DFT results

Formula & Case & Functional & Remark & Result \\
\hline
the reaction Al(CH3)2* → Al(CH3)* + CH3* on Al-terminated Al3Ti(110) & - & optB88-vdW//rev-vdW-DF2 & this method puts whole depositions too far uphill & reaction energy (each species adsorbed separately) 0.07 eV \\
amorphous Si₃N₄, surface groups: 4.3 NH₂/nm² + 4.3 NH/nm² & reaction N-H* + HfCp(OMe)3 → N-Hf(OMe)3* + CpH (HfCp(OMe)3 = (cyclopentadienyl)trimethoxohafnium), cell footprint 1.16 nm² & r2SCAN+rVV10 & not checked against measurements; its edge-sharing tetrahedra may be unusually reactive; one patch of a glass that a learned potential made; the slab has a lower form & reaction energy (from the separated reactants to the adsorbed products) -0.95 eV; reaction energy (from the separated reactants to the separated products) -0.33 eV; desorption energy of the gaseous product 0.62 eV \\
reaction NiCp2* + H* → Ni(Cp)* + CpH* on Si-terminated NiSi2(111) & - & rev-vdW-DF2 & this method puts whole depositions too far uphill & reaction energy (each species adsorbed separately) -2.23 eV \\
amorphous TiO2 with 4.1 OH per nm² & reaction O-H* + Ru(tmm)(CO)3 → O-Ru(CO)3(tmm·H)* (Ru(tmm)(CO)3 = tricarbonyl(trimethylenemethane)ruthenium) at a full inhibitor layer of pyridine (bound by pyridine + H* → C5H6N*; 1.4 per nm²), 1.46 nm² cell & ωB97M-V//r2SCAN+rVV10 & not checked against measurements; one patch of a glass that a learned potential made; the reference layer relaxed to a lower form & reaction energy (from the separated reactants to the adsorbed products) -0.57 eV \\
bare Ru(0001) slab & reaction RuO4 → RuO3* + O* at a full inhibitor layer of trimethylamine (bound by NMe3 → C3H8N* + ½ H2; 3.2 per nm²), less one molecule per cell,, cell footprint 1.57 nm² & optB88-vdW//r2SCAN+rVV10 & not checked against measurements; its electronic state is in doubt & reaction energy (from the separated reactants to the adsorbed products) -4.83 eV \\
Si0.5Ge0.5(100)-(2×1), with one Cl on each dimer atom & reaction SiH4 → SiH3* + H* (opening one of the surface's Si-Ge bonds), 1.22 nm² cell & ωB97M-V//r2SCAN+rVV10 & not checked against measurements; one random arrangement of the alloy & reaction energy (from the separated reactants to the adsorbed products) 0.21 eV \\
the reaction CH3CH(CH3)NC(CH3)NC(CH)CH3* → CH3CH(CH3)NCCH3* + CH3C(CH)N* on Al/Ni-terminated NiAl(110) & - & optB88-vdW//rev-vdW-DF2 & not checked against measurements & reaction energy (each species adsorbed separately) 0.27 eV \\
Al(CH₃)ClF* → Al(CH₃)Cl* + F* on Al/Rh-terminated RhAl(110) & - & RPBE//rev-vdW-DF2 & this method puts whole depositions too far uphill & reaction energy (each species adsorbed separately) 0.54 eV \\
the reaction Me-amd* + CH3OH* → HMe-amd* + CH3O* on Ir(111) & HMe-amd: N,N'-dimethylacetamidine, Me-amd: N,N'-dimethylacetamidinate & r2SCAN+rVV10//rev-vdW-DF2 & not checked against measurements & reaction energy (each species adsorbed separately) 0.26 eV \\
dissociation step *MoO(CH₃)Cl₂ → *MoOCl₂ + *CH₃ on the (110) facet of Mo & - & rev-vdW-DF2 & this method puts whole depositions too far uphill; a bond is so stretched that an adsorbate may be little more than its pieces & reaction energy (each species adsorbed separately) -0.40 eV \\
bare W(110) slab & reaction HfCl4 → HfCl3* + Cl* at a full inhibitor layer of 3-hexyne (bound by hexyne → C6H9* + ½ H2; 3.4 per nm²), less one molecule per cell,, cell footprint 1.48 nm² & r2SCAN+rVV10 & not checked against measurements & reaction energy (from the separated reactants to the adsorbed products) -2.10 eV \\
fragmentation of adsorbed CHOH into CH and OH adspecies on Al-terminated RuAl(100) & - & RPBE//rev-vdW-DF2 & not checked against measurements & reaction energy (each species adsorbed separately) -1.52 eV \\
elementary step CH₂C* → CHC* + H* on β-Mo₂N(001) (Mo/N termination) & - & r2SCAN+rVV10//rev-vdW-DF2 & not checked against measurements & reaction energy (each species adsorbed separately) 0.47 eV \\
CuO(a) → Cu(a) + O(a) dissociation step on the Cu(111) facet & - & rev-vdW-DF2 & this method puts whole depositions too far uphill & reaction energy (each species adsorbed separately) -0.11 eV \\
amorphous HfO₂ surface with an OH density of 6.7 nm⁻² & reaction Hf(NMe2)4 → HfC8H24N4(H)* (in which the surface's O-H bond parts, with what it took from the surface in brackets; Hf(NMe2)4 = tetrakis(dimethylamido)hafnium) at a full inhibitor layer of aniline (bound by aniline + OH* → C6H6N* + H2O; 4.2 per nm²), less one molecule per cell,, cell footprint 1.19 nm² & r2SCAN+rVV10 & not checked against measurements; one patch of a glass that a learned potential made & reaction energy (from the separated reactants to the adsorbed products) -1.35 eV \\
elementary step CHOH* + * → HCO* + H* on Pt(111) & - & RPBE//rev-vdW-DF2 & not checked against measurements & reaction energy (each species adsorbed separately) -0.15 eV \\
scission of SiCl₂I₂* into SiCl₂I* and I* on the (100) face of the δ phase of Ni₂Si terminated by Ni (axes b < a < c) & - & optB88-vdW//rev-vdW-DF2 & not checked against measurements; a bond is so stretched that an adsorbate may be little more than its pieces & reaction energy (each species adsorbed separately) -1.84 eV \\
the reaction SiH2Br2* → SiH2Br* + Br* on Si-terminated hexagonal MoSi2(10-11) & - & optB88-vdW//rev-vdW-DF2 & not checked against measurements; the surface itself rearranges & reaction energy (each species adsorbed separately) -0.83 eV \\
the reaction CH3CH2CH2CH* → CH3CH2CH2C* + H* on Co(0001) & - & rev-vdW-DF2 & not checked against measurements & reaction energy (each species adsorbed separately) -0.58 eV \\
reaction Al(CH3CH(CH2)CH3)2(iPr-amd)* → Al(CH3CH(CH2)CH3)2* + iPr-amd* on Al/Co-terminated CoAl(110) & iPr-amd: N,N'-diisopropylacetamidinate & r2SCAN+rVV10//rev-vdW-DF2 & this method puts whole depositions too far uphill; the slab's lower magnetic state isn't used & reaction energy (each species adsorbed separately) -0.72 eV \\
decomposition of surface-bound CH to atomic C and H on the silicon-terminated (110) facet of Mo₃Si & - & RPBE//rev-vdW-DF2 & not checked against measurements & reaction energy (each species adsorbed separately) 1.14 eV \\
7 at.% F-doped silica glass (SiOF) modeled as Si₃₆F₈O₆₈ & reaction Si-O + HF → Si-F + H-O of one molecule with one Si-O bond, lowest among the bonds of this kind examined & r2SCAN on r2SCAN+rVV10 geometries & the same calculation in r2SCAN+rVV10 missed its lab check on reaction energies; the glass is a bond-switching model & reaction energy (from the free gas and the empty glass, negative if favourable) -0.57 eV \\
reaction Ta(N(CH3)2)5* + H* → Ta(N(CH3)2)4* + HN(CH3)2* on Si-terminated TaSi2(10-12) & - & optB88-vdW//rev-vdW-DF2 & this method puts whole depositions too far uphill & reaction energy (each species adsorbed separately) -1.39 eV \\
reaction HCOOH* → CHOH* + O* on Rh(211) precovered with 1.7 hfac per nm² & 1.78 nm² cell, hfac: hexafluoroacetylacetonate & rev-vdW-DF2 & not checked against measurements; the search may have missed a lower arrangement of the layer & reaction energy (each species adsorbed separately) 0.12 eV \\